Simulation summary

ωB97M-V/C-PCM//B3LYP-D4 run on aqueous cleavage of the Si-C bond of SiH-CH2 at a corner of the cage Si4(CH2)6, whose other corners bear H (a cluster model of SiC) by acid hydrolysis with H3O⁺, 1 M etchant, +3 explicit H2O, dissociative route (remark: this method missed its lab check; probably too high, as the hydronium must stay beside the bond) finished: Gibbs energy barrier at 25 °C (largest rise from the reactants or any minimum reached first) = 174.9 kJ/mol, log10 of the Eyring rate per bond in s⁻¹ (25 °C, 1 mol/L of etchant) = -17.8